First-principles data

DFT-r2SCAN gives Sc₈C₂N₃(110) (space group C2/m) (thickness t = 5.5 Å) a calculated E_gap of 0.00 eV.
DFT (LDA) gives a neutral C interstitial in FeRh2S4 (space group I41/amd) (28-atom cell) a mean density of states in a window of roughly ±0.4 eV centred on E_F of 0.565 states/eV per atom.
DFT-HSE06 gives KAuSe (space group Cmcm) a calculated minimum direct energy gap of 2.973 eV.
DFT-r2SCAN gives WV₂Si₆(001) (space group C222) (thickness t = 6.4 Å) a work function φ of 4.17 eV.